DFT results

C$_{2}$H$_{6}$Zn (space group P2$_{1}$/c)
functional: r2SCAN+rVV10
C–H nearest-neighbor distance: 1.09 Å
Zn–C nearest-neighbor distance: 1.93 Å

Ca$_{3}$PdSi$_{3}$ (space group Cmcm)
functional: DFT-r2SCAN
nearest-neighbour spacing d(Si–Si): 2.49 Å
Pd–Si nearest-neighbor distance: 2.53 Å
Ca–Si nearest-neighbor distance: 3.02 Å

NaTl2USe4 (space group P2/m)
functional: r2SCAN+rVV10
U–Se nearest-neighbor distance: 2.67 Å
Na–Se nearest-neighbor distance: 2.92 Å
Tl–Se nearest-neighbor distance: 3.17 Å

Cs2Rb2HgSb2 (space group R-3m)
functional: r2SCAN+rVV10
Hg–Sb nearest-neighbor distance: 2.66 Å
Rb–Sb nearest-neighbor distance: 3.61 Å
Cs–Hg nearest-neighbor distance: 3.90 Å

Rb$_{2}$Pb$_{4}$O$_{7}$ (space group P$\bar{1}$)
functional: DFT-r2SCAN
Pb–O nearest-neighbor distance: 2.15 Å
Rb–O nearest-neighbor distance: 2.82 Å

Tl$_{2}$Au$_{2}$P$_{2}$Se$_{6}$ (space group C2/m)
functional: r2SCAN+rVV10
P–Se nearest-neighbor distance: 2.16 Å
Au–Se nearest-neighbor distance: 2.43 Å
Tl–Se nearest-neighbor distance: 3.19 Å

CoPd$_{3}$Au (space group Cm)
functional: DFT-r2SCAN
nearest-neighbour spacing d(Pd–Pd): 2.64 Å
Co–Pd nearest-neighbor distance: 2.66 Å
Pd–Au nearest-neighbor distance: 2.67 Å
Co–Au nearest-neighbor distance: 2.72 Å

Na$_{2}$CdSiS$_{4}$ (space group I$\bar{4}$)
functional: DFT-r2SCAN
Si–S nearest-neighbor distance: 2.13 Å
Cd–S nearest-neighbor distance: 2.53 Å
Na–S nearest-neighbor distance: 2.70 Å

Co4AuGa5 (space group P4/mmm)
functional: DFT-r2SCAN
Co–Ga nearest-neighbor distance: 2.46 Å
Au–Ga nearest-neighbor distance: 2.87 Å

YZr$_{2}$Pt$_{9}$ (space group P4/mmm)
functional: DFT-r2SCAN
Zr–Pt nearest-neighbor distance: 2.80 Å
nearest-neighbour spacing d(Pt–Pt): 2.83 Å
Y–Pt nearest-neighbor distance: 2.86 Å

CuMn$_{3}$Cr$_{2}$(PO$_{4}$)$_{6}$ (space group P1)
functional: r2SCAN+U
P–O nearest-neighbor distance: 1.48 Å
Mn–O nearest-neighbor distance: 1.82 Å
Cu–O nearest-neighbor distance: 1.90 Å
Cr–O nearest-neighbor distance: 1.98 Å

YAuGeTe3 (space group Cmcm)
functional: r2SCAN+rVV10
Au–Te nearest-neighbor distance: 2.78 Å
Au–Ge nearest-neighbor distance: 2.91 Å
Y–Te nearest-neighbor distance: 3.08 Å

CuCoS$_{4}$ (space group P2/m)
functional: DFT-r2SCAN
nearest-neighbour spacing d(S–S): 2.05 Å
Co–S nearest-neighbor distance: 2.29 Å
Cu–S nearest-neighbor distance: 2.41 Å

Li3Mg2US6 (space group C2/m)
functional: DFT-r2SCAN
Mg–S nearest-neighbor distance: 2.61 Å
U–S nearest-neighbor distance: 2.61 Å
Li–S nearest-neighbor distance: 2.66 Å

CeAuI$_{6}$ (space group P$\bar{1}$)
functional: r2SCAN+rVV10
Au–I nearest-neighbor distance: 2.71 Å
Ce–I nearest-neighbor distance: 2.97 Å

C9H10N4O3 (space group P-1)
functional: r2SCAN+rVV10
H–O nearest-neighbor distance: 0.99 Å
H–N nearest-neighbor distance: 1.01 Å
C–H nearest-neighbor distance: 1.08 Å
C–N nearest-neighbor distance: 1.29 Å
O–N nearest-neighbor distance: 1.32 Å
C–O nearest-neighbor distance: 1.35 Å